Calculated properties

Crystal & Symmetry & Case & Method & Remark & Result \\
\hline
CdHg2S3 & I-4m2 & neutral Cd vacancy, 30-atom cell, from the pure elements & r²SCAN & - & defect formation enthalpy ΔH_f 3.99 eV \\
stannite SnHgCu2Se4 & - & Mo-on-Cu substitution (Mo(Cu)), 1 in 8 & r2SCAN+SOC & doubtful: it includes the strain energy of another functional's geometry & energy of substitution 2.22 eV \\
Cu5Pt2Rh & No. 139 & - & LDA & - & calculated bandgap energy 0.00 eV \\
ZnCd4Te5 (1 0 0) & No. 82 & 15.2 Å film & PET-OMAD-S (machine-learned potential) & - & specific surface energy 0.50 J/m^2 \\
MoW5 (1 1 0) & No. 123 & 4.5 Å film & HSE06 & - & calculated bandgap energy 0.00 eV \\
orthorhombic AlPdY & - & neutral interstitial Al (Al(i)), 24-atom cell, from the pure elements & r²SCAN & - & defect formation enthalpy ΔH_f 2.09 eV \\
In2Ga3BAs6 & Pmm2 & neutral In vacancy (site 1 of 2), 24-atom cell, from the pure elements & MACE-MPA-0 (machine-learned potential) & - & defect formation enthalpy ΔH_f 1.82 eV \\
Ga2NbTa2 & No. 127 & - & r²SCAN & - & electronic density of states near the Fermi level (within about 0.4 eV) 0.343 states/eV per atom \\